Simulation summary

Calculations on an O atom (bonded to 1 Si at 1.63 Å and 2 Zr at 2.12 to 2.19 Å; 5.0 Å from the defect's centre; 0.1 Å into the amorphous ZrO2 from the interface) at an O vacancy (charge 0; 2.8 Å into the amorphous ZrO2 from the interface) in a stack of bilayer of a-ZrO₂ on top of a-SiO₂ with HSE06 (remark: one small model of the interface; includes a wider rearrangement of the stack; atoms move off their sites) yield a ground-state IAO charge of O of -0.84 e. With ωB97M-V/SMD//B3LYP-D4, we obtain for the transition state in the aqueous cleavage of the Zn-Te bond of Zn(OH)(H2O)2-TeH (a cluster model of ZnTe) by OH⁻ (3 further explicit waters, etchant at 1 mol/L, hydrolysis; at this point: Zn-O forms and Zn-Te breaks) a Zn(central)–Te(leaving) Wiberg index of 0.06, an intrinsic atomic orbital (IAO) charge on the Zn center of 1.52 e, a net atomic charge of the leaving Te from IAO population analysis of -0.83 e and a Wiberg bond order (WBO) of the forming zinc–oxygen bond of 0.09. Calculations on a single Br atom on a pristine freestanding 1H-WSe₂ monolayer with rev-vdW-DF2 on r2SCAN+rVV10 geometries (remark: r2SCAN+rVV10 missed the one such barrier measured; bonds of the sheet break open; new bonds form within the sheet; partly strain, at r2SCAN+rVV10's lattice constant) yield an energy of the membrane-crossing transition state relative to the separated atom and sheet of 6.56 eV and an energy relative to ½ Br₂ at the transition state for passing through of 7.79 eV. Calculations on the reaction MoCp(CO)2(NO)* + O* → Mo(CO)2(NO)* + cyclo[CH(O)CHCHCHCH]* on Mo(321) precovered with 10.8 O per nm² (slab area 1.67 × 10⁻¹⁴ cm² per cell) with r2SCAN+rVV10//rev-vdW-DF2 (remark: the same calculation in rev-vdW-DF2 missed its lab check on clean surfaces' barriers; the surface itself rearranges; the layer rearranges into a higher form than its reference, and a lower one may exist; only an estimate, as no saddle converged) yield a reaction barrier referenced to the separately adsorbed reactants of 5.97 eV. With PBEsol, we obtain for platinum at the coincidence-lattice interface between the (110) face of Mo and the (001) face of TiN (Γ = 1/0.84 atoms/nm², 12:10 interface supercell, twisted by 26.2°, TiN lattice strained -1.9% and -4.1%) (remark: the same calculation in r2SCAN missed its lab check; an idealized interface, with no sites tried inside the TiN; the fracture surfaces are metastable) a change in ideal work of separation per segregant atom, Rice-Wang thermodynamic model, segregant on the Mo fracture surface (negative if embrittling) of -0.65 eV. With HSE06, we obtain for Mg on Al's site next to Si on Al's site in α-Al2O3 in R-3c (in its lowest form at each charge) (remark: the pair may not be bound; not checked against measurements) a shift of the defect formation energy on -1.5% hydrostatic volume change, q = -2, Fermi level pinned at the valence band maximum of 334 meV, a shift of the defect formation energy on +1.5% hydrostatic volume change, q = -2, Fermi level pinned at the valence band maximum of -338 meV, an E_form(ε_biax = -2%) − E_form(ε_biax = 0), (001) plane, q = -2, EF = EV of 672 meV, an E_form(ε_biax = +2%) − E_form(ε_biax = 0), (001) plane, q = -2, EF = EV of -1166 meV, a formation energy at -1% strain under [100] uniaxial stress relative to the unstrained crystal, charge state -2, energetically most favourable orientation, Fermi level at the valence band maximum of 106 meV and a formation energy at +1% strain under [100] uniaxial stress relative to the unstrained crystal, charge state -2, energetically most favourable orientation, Fermi level at the valence band maximum of -221 meV. With r2SCAN+rVV10, we obtain for atomic titanium adsorbed on suspended monolayer 2H-WSe₂ subjected to 4% equibiaxial tension (remark: depends on the cell's size; the same atoms are lower as another defect; not checked against measurements) a binding energy of the free neutral atom to the sheet (positive if bound) of 2.04 eV. With r2SCAN, we obtain for a Si dangling bond (backed by two Si and one Ge, a model of the Pb1 centre) with added S near the interface of SiO₂ on Si₀.₇₅Ge₀.₂₅(001) with the in-plane lattice parameter of the Si₀.₇₅Ge₀.₂₅ fixed to that of Si (1.0 Å from interface 1 on the Si₀.₇₅Ge₀.₂₅ side) (remark: one site in one model; a lower structure may be missing; the passivant also bonds to other atoms; its rebonding leaves an atom further out short of a bond; its depth differs with its charge; the same calculation in HSE06 missed its lab check) a thermodynamic charge-state transition energy (0/-1) from the valence band top of Si₀.₇₅Ge₀.₂₅ of 0.56 eV. Calculations on the reaction RuCp2 → C10H9Ru* + H* (dissociative adsorption) on (2×2)-O/Pt(111), O at 1/4 monolayer in fcc threefold hollows (slab model with a 1.07 nm² lateral cell) with r2SCAN+rVV10 (remark: this method missed its lab check on barriers; a higher saddle may lie on the way; its electronic state is in doubt; the saddle covers only a later part of the step; the saddle covers only part of the step) yield an activation energy of the reverse reaction of 0.13 eV. Calculations on the entrance-channel complex of the protolysis RhCl₃(g) + CH₃C(O)OH(g) → Rh(CH₃C(O)O)Cl₂(g) + HCl(g) (calculated as a singlet) with ωB97X-D3(BJ) (remark: a ground state's spin is unsure) yield a S − ΣS(free reactants) at 298 K, 1 bar of -170.8 J/(mol K). With r2SCAN-D4/SMD//B3LYP-D4, we obtain for the aqueous reaction SiF3(CH2SiH3) + H2O2 → SiF3(OCH2SiH3) + H2O (undissociated molecules at 1 mol/L in pure water, no explicit solvent) (remark: checked against only a few measurements) a free-energy change ΔG from reactants to products at 25 °C of -286.9 kJ mol⁻¹. Calculations on one Pd atom in Ta(110) (substitutional site, top surface layer) with rev-vdW-DF2 yield a Δz of Pd from the topmost clean-surface atoms (positive outward) of -0.11 Å, a Pd displacement from the ideal lattice site of 0.11 Å, a nearest Pd–Ta separation of 2.71 Å, a Bader charge on Pd of -1.05 e and a maximum relaxation distance of any host atom of 0.04 Å. With HSE06 on r2SCAN+rVV10 geometries, we obtain for tetragonal (P42/nmc) Hf0.5Zr0.5O2 with Cr on 18.8% of the cation sites and compensating vacancies on 4.69% of the O sites (stress-free, one quasi-random Hf13Zr13Cr6O61 cell) (remark: not checked against measurements; the tetragonal cell is distorted, and is tetragonal only on average; an electronic state is unsure) a theoretical VBM–CBM gap (counting any defect levels) of 3.32 eV. Calculations on a Ga atom (with a share of the trapped electrons; neighbours O at 1.85, 1.92 and 1.92 Å; nearest metal In at 2.57 Å; 5.11 Å from the defect) at an O vacancy holding one H (charge -1; as H on metal; the missing O was bonded to 1 In and 3 Ga; nearest metals Ga at 1.4 Å, Ga at 2.0 Å, Ga at 2.3 Å, In at 3.1 Å and Ga at 3.3 Å) in amorphous indium-gallium oxide (1:2 In:Ga) with LAK ΔSCF on r2SCAN geometries (remark: not checked against measurements; a learned potential made the glass; metals trap two of the electrons, and in HSE06 such forms are almost never as stable as charge +1; without the cell's charged background, about 0.2 eV higher per unit of positive charge) yield a Ga 2p core-level binding energy shift relative to the Ga average in the defect-free film of -0.69 eV. With r2SCAN ΔSCF on r2SCAN+rVV10 geometries, we obtain for a C atom (bonded to 3 H and N; one of 6 alike) of intact adsorbed ZrCp(NMe2)3 on surface of dried amorphous SiO₂, with exposed Si atoms under strain and 1.4 free OH per square nanometre (coverage = 0.69/nm2) (remark: its lab check passed, but had no case like this; one small patch, and a learned potential made the glass; the surface is metastable, as it has a lower form; partly dissociated, with a bond stretched by over 18%; at best metastable, as a reacted form is lower) a C 1s BE (vs. E_vac of the adsorbate-free surface, one-point calibration to experiment) of 291.70 eV. Calculations on interstitial platinum diffusion in monoclinic ZrO₂ (path: the lowest for long-range travel along one line, charge +2) with PBEsol (remark: a rival form or path lies close; not checked against measurements) yield a volume of migration, defined as +∂Em/∂p of 5.3 Å3, a biaxial strain sensitivity of the activation energy for migration, (001) plane, tension positive of -17 meV/% and a slope of the hopping barrier versus tensile strain for uniaxial loading along [100] of 110 meV/%. With r2SCAN, we obtain for the O atom (of those within 4 Å) whose 1s level changes most at an O vacancy holding one H (charge -1; with two electrons trapped on metals) in a-InGaZnO (In:Ga:Zn = 4:2:3) (remark: such values missed their lab check; a learned potential made the glass; most sites may ionize in a larger cell; some sites include a lasting rearrangement of the glass; most sites are probably less stable than at charge +1) a mean abs(C_Q) of ¹⁷O over 3 sites coordinated by 1 In, 1 Ga and 1 Zn of 4.83 MHz. With HSE06 on r2SCAN geometries, we obtain for an In atom (bonded to 5 O; to 6 O without the defect; 2.07 Å from the defect) at an O vacancy (charge 0; the missing O was bonded to 4 In; nearest metals In at 1.7 Å, In at 2.1 Å, In at 2.1 Å, In at 2.3 Å and Ga at 3.3 Å) in a-InGaZnO (In:Ga:Zn = 3:2:1) (remark: such values missed their lab check, which had only other elements; a learned potential made the glass) a ¹¹⁵In nuclear quadrupole coupling constant (C_Q) of 247 MHz. With transition-state theory on r2SCAN+rVV10, we obtain for the reaction GaCl3(g) → GaCl2* + Cl* (dissociative adsorption) at the two atoms of one dimer (bare As and bare As) on c(4×4)β reconstruction of clean AlAs(001) (central dimer of the block, 1.28 nm² supercell) (remark: this method missed its lab check on barriers) a common logarithm of the reaction rate in s⁻¹ per open site under 1 Torr of reactant gas at 400 °C of -3.7, a common logarithm of the reaction rate in s⁻¹ per open site under 1 Torr of reactant gas at 550 °C of -2.6, a common logarithm of the reaction rate in s⁻¹ per open site under 1 Torr of reactant gas at 700 °C of -1.9, a base-10 log of the elementary-step rate constant, in s⁻¹, from the adsorbed initial state at 400 °C of 0.8, a base-10 log of the elementary-step rate constant, in s⁻¹, from the adsorbed initial state at 550 °C of 3.0 and a base-10 log of the elementary-step rate constant, in s⁻¹, from the adsorbed initial state at 700 °C of 4.5. With r2SCAN, we obtain for an O atom (bonded to 1 In, 1 Ga and 1 Zn; 3.29 Å from the defect) at an O vacancy holding one H (charge -1; as H on metal; the missing O was bonded to 3 In; nearest metals In at 1.7 Å, In at 1.8 Å, In at 2.2 Å, Zn at 3.1 Å and In at 3.2 Å) in amorphous InGaZnO4 (remark: such values missed their lab check; a learned potential made the glass; it may ionize in a larger cell; metals trap two of the electrons, and in HSE06 such forms are almost never as stable as charge +1) a C_Q(¹⁷O) of 4.29 MHz and an EFG tensor asymmetry of 0.29. Calculations on a substitutional barium impurity at the tantalum site in Aurivillius-phase SrBi₂Ta₂O₉ in No. 36 (μi = μi(pure element) for every species) with rev-vdW-DF2 with HSE06 band edges (remark: not converged with the cell's size; not checked against measurements) yield a formation energy ΔEf with the Fermi level at the center of the bandgap of 6.95 eV and an equilibrium charge state for a mid-gap Fermi level of -3 e. With r2SCAN+rVV10 with HSE06 band edges + a hydrogenic model with r2SCAN's band mass, we obtain for a silver interstitial defect in GaSb-I (dopant-favourable growth limit, μ_Ag − μ_Ag(elemental) = 0 eV) (remark: an unsure finite-size correction; a lower state may be missing; not checked against measurements) a defect formation energy ΔHD,q (q = 0, EF = EV) of 1.91 eV. Calculations on a 6-atom Co cluster on TiN(111) with a complete O overlayer continuing the N sublattice and H on a third of the O (unreacted adsorbed state) with r2SCAN+rVV10 (remark: this method missed its lab check; a larger cell may hold a lower, longer shape; rests on an intact structure that is metastable against reacting with the surface; an idealized termination; the flat form isn't level) yield a ΔE(upright or heaped − flat-lying) of -1.30 eV. With HSE06 ΔSCF on r2SCAN geometries, we obtain for an O atom (neighbours Ga at 1.92 Å (which has 5 O), In at 2.10 Å (5 O), In at 2.15 Å (6 O); 2.5 Å from the defect) at an O vacancy holding one H (charge -1; as H on metal; the missing O was bonded to 2 In and 1 Ga; nearest metals In at 2.0 Å, Ga at 2.2 Å, In at 2.3 Å, In at 3.4 Å and Ga at 3.6 Å) in a-InGaZnO (In:Ga:Zn = 3:1:1) (remark: not checked against measurements; a learned potential made the glass; metals trap two of the electrons, and in HSE06 such forms are almost never as stable as charge +1; without the cell's charged background, about 0.2 eV higher per unit of positive charge) an O 1s core-level binding energy shift relative to the O average in the defect-free film of 0.43 eV. With RPBE, we obtain for Ti diffusion along the coincidence interface of Cu(111) with bcc Ta(110) (14:10 surface cells in registry, relative rotation 10.2°, tantalum strained by 3.1% and -2.7%) (remark: the same calculation in r2SCAN missed its lab check; an idealized interface) an Ea along [1̄01], with any defect formation energy included of 1.43 eV, an Ea along [12̄1], with any defect formation energy included of 1.43 eV, an activation energy difference relative to bulk diffusion, along the easiest direction of -0.19 eV and a Qgb,min − Q_bulk + E_seg of -0.50 eV. Calculations on a vacancy–phosphorus defect pair (V_Si–P_Si) in 4H-SiC (4H host, defect with charge -3 and Cs point-group symmetry) with RPBE at r2SCAN's lattice (remark: the defect has a further local mode, which wasn't calculated) yield a d_min(P–C) at the defect of 1.702 Å. Calculations on an O atom (bonded to 3 In and 1 Zn; 3.29 Å from the defect) at an O vacancy with one H 2.8 Å away (charge -1; as H on metal; the missing O was bonded to 3 In; the metals nearest to the vacant site are In at 1.4 Å, Zn at 2.0 Å, Zn at 2.4 Å, In at 2.5 Å and Zn at 3.2 Å) in amorphous In-Zn oxide (In:Zn = 2:1) with LAK on r2SCAN geometries (remark: such values missed their lab check; a learned potential made the glass; the structure isn't a minimum in HSE06; it may ionize in a larger cell; metals trap two of the electrons, and in HSE06 such forms are almost never as stable as charge +1) yield a C_Q(¹⁷O) of -2.32 MHz. With rev-vdW-DF2, we obtain for the formation of HCOO* and H* from HCOOH* on the Ru(101̄5) slab with Cp preadsorbed at a surface density of 1.8 nm⁻² (slab area 1.69 × 10⁻¹⁴ cm² per cell) (remark: not checked against measurements) a ΔE_rxn (species adsorbed separately) of -1.54 eV. Calculations on the gas-phase insertion pathway from HfI₄ + SiHCl to Hf(SiHClI)I₃ with collision theory for hard spheres 5 Å across (remark: not checked against measurements; no saddle was found, and the real rate may be far lower; may be far slower at low pressure) yield an upper-bound log₁₀[k∞(100 °C)/(cm³ molec⁻¹ s⁻¹)] of -9.5, an upper-bound log₁₀[k∞(200 °C)/(cm³ molec⁻¹ s⁻¹)] of -9.5, an upper-bound log₁₀[k∞(300 °C)/(cm³ molec⁻¹ s⁻¹)] of -9.4 and an upper-bound log₁₀[k∞(400 °C)/(cm³ molec⁻¹ s⁻¹)] of -9.4. With DD-PBE0 on HSE06 geometries, we obtain for niobium on a lattice site in diamond (C) (charge 0, spin 1/2, about D2d symmetry, nucleus: C with 3 C at 1.49 to 1.50 Å and 1 Nb at 1.89 Å, 1.89 Å from the atom with the most spin, mean of 4 alike) a ¹³C Fermi contact term a of -11.8 MHz, a b(¹³C) (where A∥ = a + 2b) of -0.67 MHz and a spin density integrated over the atom's Voronoi cell of 0.023 electrons. With binary-encounter-Bethe (BEB) theory on Hartree-Fock orbitals with an ωB97M-V threshold, we obtain for gaseous RuCp(dmpd) (name: (cyclopentadienyl)(2,4-dimethylpentadienyl)ruthenium) (remark: not checked against measurements) an electron-impact TICS at 8 eV of 0.177 Å². With binary-encounter-Bethe (BEB) theory on G0W0 levels//ωB97X-D3(BJ), we obtain for gaseous MnCl(CO)2 (name: dicarbonylchloromanganese) (remark: not checked against measurements) a σ_max (total electron-impact ionization) of 13.3 Å² and an electron impact energy at maximum σ_ion of 86 eV.